{"compound": "Nb3Br8", "space_group": "R-3m", "method": "r²SCAN+rVV10", "layer thickness d (between outermost atomic centres) [Å]": 3.75, "strain ε of the layer when freed from the bulk [%]": 0.0, "interlayer spacing in the crystal [Å]": 6.52, "d_min (interlayer, atom to atom) [Å]": 3.66}
{"compound": "Ca2AlO3Br", "space_group": "P4/nmm", "method": "r²SCAN+rVV10", "layer thickness d (between outermost atomic centres) [Å]": 12.13, "strain ε of the layer when freed from the bulk [%]": 0.0, "interlayer spacing in the crystal [Å]": 15.00, "d_min (interlayer, atom to atom) [Å]": 3.90}
{"compound": "CrSeBr", "space_group": "P3m1", "method": "r²SCAN+rVV10", "layer thickness d (between outermost atomic centres) [Å]": 2.94, "strain ε of the layer when freed from the bulk [%]": -0.2, "interlayer spacing in the crystal [Å]": 6.16, "d_min (interlayer, atom to atom) [Å]": 3.85}
{"compound": "Ba8Rh2F", "space_group": "C2/m", "method": "r²SCAN+rVV10", "layer thickness d (between outermost atomic centres) [Å]": 4.38, "interlayer spacing in the crystal [Å]": 7.39, "d_min (interlayer, atom to atom) [Å]": 4.51}
{"compound": "TmOI", "space_group": "P4/nmm", "method": "r²SCAN+rVV10", "layer thickness d (between outermost atomic centres) [Å]": 5.90, "strain ε of the layer when freed from the bulk [%]": 0.0, "interlayer spacing in the crystal [Å]": 9.16, "d_min (interlayer, atom to atom) [Å]": 4.26}
{"compound": "VSbS4", "space_group": "C2/m", "method": "r²SCAN+rVV10", "layer thickness d (between outermost atomic centres) [Å]": 2.87, "interlayer spacing in the crystal [Å]": 5.79, "d_min (interlayer, atom to atom) [Å]": 3.52}
{"compound": "Li2PtBr5", "space_group": "Cmcm", "method": "r²SCAN+rVV10", "layer thickness d (between outermost atomic centres) [Å]": 5.05, "interlayer spacing in the crystal [Å]": 6.42, "d_min (interlayer, atom to atom) [Å]": 3.13}
{"compound": "TiTeSe", "space_group": "P2/m", "method": "r²SCAN+rVV10", "layer thickness d (between outermost atomic centres) [Å]": 3.60, "interlayer spacing in the crystal [Å]": 6.50, "d_min (interlayer, atom to atom) [Å]": 3.78}